DFT results

Task: estimate the r2SCAN meta-GGA result for GeNi₄Y in Cmmm, #65.
Answer: Ge 4p PDOS per atom integrated over occupied states 3.2 and centroid of the occupied Ge 4p PDOS (EF = 0) -4.34 eV

Task: estimate the r2SCAN meta-GGA result for AuCuPd₂Sc₄ in R3̄m, #166.
Answer: shear modulus μ 35.0 GPa, elastic modulus (E) 95.2 GPa, Poisson coefficient 0.36, ρ 7.51 g/cm^3, modulus of hydrostatic compression 113 GPa and universal anisotropic index 0.15

Q: What does r²SCAN+U give for F₇KNi₂Tl₂ in I4/mmm, #139?
A: The antiferromagnetic ordering temperature is 117 K, the mean-field ordering temperature is 222 K, the Weiss temperature θW is -233 K, the magnon bandwidth W is 57 meV and the maximum magnon velocity v_max is 22 km/s.

Task: estimate the r²SCAN+rVV10 result for Sr2IrP in P21/m.
Answer: main component Vzz of the EFG tensor at P -2.65 ×10²¹ V/m² and EFG asymmetry parameter η at the P site 0.47

Task: estimate the r²SCAN + spin-orbit coupling result for V4Ru5Zn in P4/mmm.
Answer: anisotropy constant K 0.12 MJ/m³, magnetic anisotropy energy (MAE) 0.025 meV per magnetic atom and total spin magnetisation (μ₀M_spin) 0.12 T

Q: What does r2SCAN meta-GGA give for HfNb₃Ti₂ in P1̄, #2?
A: The Nb–Nb nearest-neighbor distance is 2.70 Å, the Ti–Nb nearest-neighbor distance is 2.75 Å and the Hf–Nb nearest-neighbor distance is 2.90 Å.

Task: estimate the r²SCAN+rVV10 result for hafnium disulphide (HfS₂) in R3̄m, #166.
Answer: average Hf Bader charge 2.24 e and average S Bader charge -1.12 e

Q: What does r2SCAN meta-GGA give for C₂N₃Zr₈ in C2/m, #12?
A: The elastic stiffness constant C46 is -23.9 GPa.